Computed values

ScGa2AlN4 (P2/m) was studied in PBEsol, where its mass per unit volume equals 5.764 g cm⁻³, its mean NN distance equals 2.090 Å, its unit-cell edge length a equals 5.163 Å, its b lattice parameter equals 3.031 Å, its lattice parameter c equals 5.213 Å and its conventional unit-cell parameter β equals 109.2 degrees.
Si5Ge3 (P-43m) was studied in PBE, where its mass per unit volume equals 3.431 g cm⁻³, its mean NN distance equals 2.400 Å, its unit-cell edge length a equals 5.577 Å, its average distance d_avg from Ge to the 4 nearest atoms equals 2.425 Å and its average distance d_avg from Si to the 4 nearest atoms equals 2.409 Å.
KRb3Ni2O4 (Amm2) was studied in PBE, where its mass per unit volume equals 3.437 g cm⁻³, its mean NN distance equals 2.166 Å, its unit-cell edge length a equals 5.934 Å, its b lattice parameter equals 5.940 Å, its lattice parameter c equals 13.07 Å and its average distance d_avg from Rb to the 5 nearest atoms equals 2.961 Å.
Within PBEsol, Ga2HfZrP4F2 (Imm2) is found to have a mass per unit volume of 5.046 g cm⁻³, a mean NN distance of 2.329 Å, a unit-cell edge length a of 3.816 Å, a b lattice parameter of 14.89 Å, a lattice parameter c of 6.616 Å and an average distance d_avg from Hf to the 6 nearest atoms of 2.605 Å.
Zn3SSe2 (R3) was studied in r2SCAN, where its mass per unit volume equals 4.937 g cm⁻³, its mean NN distance equals 2.383 Å, its unit-cell edge length a equals 6.814 Å, its lattice parameter c equals 19.38 Å and its average distance d_avg from Zn to the 4 nearest atoms equals 2.415 Å.
Zn6Se3Te2S (P1) was studied in PBEsol, where its mass per unit volume equals 5.964 g cm⁻³, its mean NN distance equals 2.458 Å, its unit-cell edge length a equals 4.007 Å, its b lattice parameter equals 7.001 Å, its lattice parameter c equals 9.098 Å and its average distance d_avg from Te to the 4 nearest atoms equals 2.626 Å.
Within PBEsol, CsKBi2O6 (Fm-3m) is found to have a mass per unit volume of 7.285 g cm⁻³, a mean NN distance of 2.315 Å, a unit-cell edge length a of 8.552 Å, an average distance d_avg from Cs to the 12 nearest atoms of 3.023 Å and an average distance d_avg from K to the 12 nearest atoms of 3.023 Å.
Within PBEsol, GaB3Sb2P2 (Cmm2) is found to have a mass per unit volume of 5.093 g cm⁻³, a mean NN distance of 2.132 Å, a unit-cell edge length a of 7.107 Å, a b lattice parameter of 7.254 Å, a lattice parameter c of 5.155 Å and an average distance d_avg from P to the 4 nearest atoms of 2.114 Å.
LaSc3Ge4Si4 (C222) was studied in PBE, where its mass per unit volume equals 4.718 g cm⁻³, its mean NN distance equals 2.570 Å, its unit-cell edge length a equals 5.395 Å, its b lattice parameter equals 16.38 Å, its lattice parameter c equals 5.391 Å and its average distance d_avg from La to the 12 nearest atoms equals 3.212 Å.
In2AlGa2As5 (P1) was studied in PBEsol, where its mass per unit volume equals 5.165 g cm⁻³, its mean NN distance equals 2.490 Å, its unit-cell edge length a equals 5.836 Å, its b lattice parameter equals 7.125 Å, its lattice parameter c equals 7.152 Å and its average distance d_avg from Ga to the 4 nearest atoms equals 2.461 Å.
Within r2SCAN, L12 PtAu3 is found to have a mass per unit volume of 19.29 g cm⁻³, a mean NN distance of 2.881 Å, an average distance d_avg from Pt to the 12 nearest atoms of 2.881 Å and an average distance d_avg from Au to the 12 nearest atoms of 2.881 Å.
Li4Sn3GeN4O4 (P1) was studied in PBEsol, where its mass per unit volume equals 4.810 g cm⁻³, its mean NN distance equals 1.908 Å, its unit-cell edge length a equals 5.251 Å, its b lattice parameter equals 5.680 Å, its lattice parameter c equals 6.674 Å and its average distance d_avg from Sn to the 4 nearest atoms equals 2.039 Å.
Within PBEsol, germania (P63/mmc) is found to have a mass per unit volume of 2.699 g cm⁻³, a mean NN distance of 1.735 Å, a unit-cell edge length a of 5.668 Å, a lattice parameter c of 9.255 Å and an average distance d_avg from Ge to the 4 nearest atoms of 1.735 Å. In experiments on GeO2 (phase not stated), the density is 4.25 g/cm³.
Within PBE, MgCdZn4O6 (Cm) is found to have a mass per unit volume of 5.271 g cm⁻³, a mean NN distance of 2.008 Å, a unit-cell edge length a of 12.19 Å, a b lattice parameter of 3.333 Å, a lattice parameter c of 7.915 Å and a conventional unit-cell parameter β of 104.5 degrees.
Within PBE, Si3GeO8 (P3) is found to have a mass per unit volume of 2.359 g cm⁻³, a mean NN distance of 1.642 Å, a unit-cell edge length a of 5.116 Å, a lattice parameter c of 8.844 Å and an average distance d_avg from Si to the 4 nearest atoms of 1.635 Å.
HfZrSn2Si4O16 (P-4m2) was studied in PBE, where its mass per unit volume equals 5.468 g cm⁻³, its mean NN distance equals 1.725 Å, its unit-cell edge length a equals 6.624 Å, its lattice parameter c equals 6.060 Å, its average distance d_avg from Hf to the 8 nearest atoms equals 2.193 Å and its average distance d_avg from Zr to the 8 nearest atoms equals 2.204 Å.
Within PBE, Cd3CoSe3S (Amm2) is found to have a mass per unit volume of 5.189 g cm⁻³, a mean NN distance of 2.525 Å, a unit-cell edge length a of 4.192 Å, a b lattice parameter of 8.483 Å, a lattice parameter c of 11.97 Å and an average distance d_avg from S to the 4 nearest atoms of 2.514 Å.
Within r2SCAN, Ag4BrCl3 (P-43m) is found to have a mass per unit volume of 4.630 g cm⁻³, a mean NN distance of 2.608 Å, a unit-cell edge length a of 6.051 Å, an average distance d_avg from Br to the 4 nearest atoms of 2.699 Å and an average distance d_avg from Cl to the 4 nearest atoms of 2.595 Å.
K4Br3Cl (Pm-3m) was studied in PBEsol, where its mass per unit volume equals 2.630 g cm⁻³, its mean NN distance equals 3.242 Å, its unit-cell edge length a equals 6.483 Å, its average distance d_avg from Cl to the 6 nearest atoms equals 3.242 Å and its average distance d_avg from Br to the 6 nearest atoms equals 3.242 Å.
MgCo6Si4Ge2 (P3m1) was studied in PBEsol, where its mass per unit volume equals 6.811 g cm⁻³, its mean NN distance equals 2.349 Å, its unit-cell edge length a equals 4.898 Å, its lattice parameter c equals 7.458 Å, its average distance d_avg from Ge to the 6 nearest atoms equals 2.449 Å and its average distance d_avg from Si to the 6 nearest atoms equals 2.375 Å.
Pb3Sn2Se4S (Cm) was studied in r2SCAN, where its mass per unit volume equals 7.068 g cm⁻³, its mean NN distance equals 2.898 Å, its unit-cell edge length a equals 14.22 Å, its b lattice parameter equals 4.290 Å, its lattice parameter c equals 10.69 Å and its conventional unit-cell parameter β equals 119.6 degrees.
ZrTiSnSiO8 (I-4m2) was studied in PBE, where its mass per unit volume equals 4.834 g cm⁻³, its mean NN distance equals 1.847 Å, its unit-cell edge length a equals 6.699 Å, its lattice parameter c equals 6.335 Å, its average distance d_avg from Zr to the 4 nearest atoms equals 2.091 Å and its average distance d_avg from Ti to the 4 nearest atoms equals 2.121 Å.
Within LDA, Pt4Ag4MgPb3 (Pmm2) is found to have a mass per unit volume of 13.80 g cm⁻³, a mean NN distance of 2.792 Å, a unit-cell edge length a of 5.401 Å, a b lattice parameter of 5.523 Å, a lattice parameter c of 7.496 Å and an average distance d_avg from Pb to the 16 nearest atoms of 3.218 Å.
AlIn2GaN2As2 (P2) was studied in PBE, where its mass per unit volume equals 5.471 g cm⁻³, its mean NN distance equals 2.182 Å, its unit-cell edge length a equals 5.305 Å, its b lattice parameter equals 5.349 Å, its lattice parameter c equals 5.393 Å and its conventional unit-cell parameter β equals 90.84 degrees.
Within PBEsol, MgCd2Zn3O6 (P31m) is found to have a mass per unit volume of 5.713 g cm⁻³, a mean NN distance of 1.993 Å, a unit-cell edge length a of 5.798 Å, a lattice parameter c of 5.405 Å, an average distance d_avg from Cd to the 4 nearest atoms of 2.165 Å and an average distance d_avg from Mg to the 4 nearest atoms of 1.947 Å.
Within PBE, Ag3Pt (Pm-3m) is found to have a mass per unit volume of 12.60 g cm⁻³, a mean NN distance of 2.891 Å, a unit-cell edge length a of 4.089 Å, an average distance d_avg from Ag to the 12 nearest atoms of 2.891 Å and an average distance d_avg from Pt to the 12 nearest atoms of 2.891 Å.
Within PBEsol, MgCd2ZnTe2Se2 (P1) is found to have a mass per unit volume of 5.206 g cm⁻³, a mean NN distance of 2.563 Å, a unit-cell edge length a of 6.146 Å, a b lattice parameter of 6.151 Å, a lattice parameter c of 7.500 Å and an average distance d_avg from Te to the 4 nearest atoms of 2.750 Å.
Mg3Zn2CdS3Se3 (P31m) was studied in PBEsol, where its mass per unit volume equals 3.841 g cm⁻³, its mean NN distance equals 2.410 Å, its unit-cell edge length a equals 7.031 Å, its lattice parameter c equals 6.555 Å, its average distance d_avg from Zn to the 4 nearest atoms equals 2.409 Å and its average distance d_avg from Cd to the 4 nearest atoms equals 2.601 Å.
Ta4CuPt3Al8 (Immm) was studied in PBE, where its mass per unit volume equals 10.44 g cm⁻³, its mean NN distance equals 2.788 Å, its unit-cell edge length a equals 5.663 Å, its b lattice parameter equals 7.895 Å, its lattice parameter c equals 11.30 Å and its average distance d_avg from Cu to the 12 nearest atoms equals 2.807 Å.
Within PBE+D3(BJ), Ti2Cl3Br3 (Pm) is found to have a mass per unit volume of 3.605 g cm⁻³, a mean NN distance of 2.460 Å, a unit-cell edge length a of 6.248 Å, a b lattice parameter of 5.769 Å, a lattice parameter c of 6.413 Å and a conventional unit-cell parameter β of 118.3 degrees.
TaNb3O10 (Pm) was studied in PBE, where its mass per unit volume equals 4.111 g cm⁻³, its mean NN distance equals 1.858 Å, its unit-cell edge length a equals 5.750 Å, its b lattice parameter equals 3.594 Å, its lattice parameter c equals 12.11 Å and its conventional unit-cell parameter β equals 90.03 degrees.
Within PBE, α-cristobalite silicon dioxide is found to have a mass per unit volume of 2.165 g cm⁻³, a mean NN distance of 1.625 Å, a unit-cell edge length a of 5.092 Å and an average distance d_avg from Si to the 4 nearest atoms of 1.625 Å. Experimentally, it has a density of 2.3 g/cm³ (low cristobalite, 296 K) and a = 4.978, c = 6.948 Å (α-cristobalite).